Calculated properties

DFT (r2SCAN) run on amorphous form of InGaZnO4, Ga atom (neighbours O at 1.82, 1.82, 1.86 and 1.87 Å; nearest metal Zn at 3.05 Å; 2.47 Å from the defect) at interstitial H (charge +1; as a hydroxyl; nearest metals Ga at 2.5 Å, Zn at 2.5 Å, Zn at 2.5 Å, Zn at 2.6 Å and Ga at 3.0 Å) (remark: not checked against measurements; a learned potential made the glass; without the cell's charged background, about 0.2 eV higher per unit of positive charge; with the core hole its sign may differ) finished: Ga 1s BE shift (initial state only) vs. mean Ga BE of the defect-free film = 0.30 eV, initial-state gallium 1s core-electron binding energy minus that of the same atom without the defect = 0.59 eV
DFT (r2SCAN) run on amorphous form of Ga2O3, Ga atom (bonded to 5 O; to 6 O without the defect; 2.29 Å from the defect) at an O vacancy (charge 0; the missing O was bonded to 4 Ga; nearest metals Ga at 1.5 Å, Ga at 1.8 Å, Ga at 2.3 Å, Ga at 2.3 Å and Ga at 3.4 Å) (remark: not checked against measurements; a learned potential made the glass; with the core hole its sign may differ) finished: Ga 1s BE shift (initial state only) vs. mean Ga BE of the defect-free film = -0.18 eV, initial-state gallium 1s core-electron binding energy minus that of the same atom without the defect = 0.33 eV
DFT (r2SCAN) run on a-InGaO (In:Ga = 2:1), Ga atom (bonded to 4 O; 3.95 Å from the defect) at interstitial H (charge -1; as a hydroxyl; nearest metals Ga at 2.4 Å, In at 2.7 Å, In at 2.8 Å, In at 2.8 Å and In at 3.2 Å) (remark: not checked against measurements; a learned potential made the glass; it may ionize in a larger cell; metals trap two of the electrons, and in HSE06 such forms are almost never as stable as charge +1; without the cell's charged background, about 0.2 eV higher per unit of positive charge; with the core hole its sign may differ) finished: Ga 1s BE shift (initial state only) vs. mean Ga BE of the defect-free film = -0.21 eV, initial-state gallium 1s core-electron binding energy minus that of the same atom without the defect = 0.07 eV